First-principles data

crystal & case & method & remark & Morse-corrected vibrational frequency [cm⁻¹] \\
\hline
low-cristobalite SiO2(101) (NH2 coverage: 4.9 nm⁻²) & band of the antisymmetric N-H stretch of weakly hydrogen-bonded NH2 bonded to Si (8 modes per cell), in-plane cell area of 1.6 nm² & r2SCAN+rVV10 & such values missed their lab check in r2SCAN+rVV10; one of several forms of this termination; rough for a hydrogen-bonded group & 3440 \\
β-Si3N4(0001) (NH2: 6.0 nm⁻², NH: 6.0 nm⁻²) & band of the antisymmetric N-H stretch of weakly hydrogen-bonded NH2 bonded to Si (9 modes per cell), in-plane cell area of 1.5 nm² & r2SCAN+rVV10 & such values missed their lab check in r2SCAN+rVV10; rough for a hydrogen-bonded group & 3441 \\
AlN(10-10), with one NH2 on each top Al and one H on each top N & band of the N-H stretch of weakly hydrogen-bonded NH bonded to three Al (2 modes per cell) at the reacting site before the step N-H* + HfCl4 → N-HfCl3* + HCl, 0.9 nm² cell & r2SCAN+rVV10 & rough for a hydrogen-bonded group & 3116 \\
hydroxylated α-Al2O3(0001), with 15.3 bridging OH per nm² & band of the O-H stretch of hydrogen-bonded OH bonded to two Al (mixed with the O-H stretch of weakly hydrogen-bonded OH bonded to two Al; the highest in wavenumber of 3 such; one mode per cell) at the reacting site after the step O-H* + SiMe3Cl → O-SiMe3* + HCl, 1.4 nm² cell & r2SCAN+rVV10 & such values missed their lab check in r2SCAN+rVV10; the product may have lower forms; rough for a hydrogen-bonded group & 3646 \\
hydroxylated monoclinic HfO2(-111) slab carrying 2.3 bridging and 2.3 terminal OH groups per square nanometer & band of the O-H stretch of hydrogen-bonded OH bonded to two Hf (one mode per cell) at the reacting site before the step O-H* + SiMe3Cl → O-SiMe3* + HCl, in-plane cell area of 1.3 nm² & r2SCAN+rVV10 & such values missed their lab check in r2SCAN+rVV10; rough for a hydrogen-bonded group & 2813 \\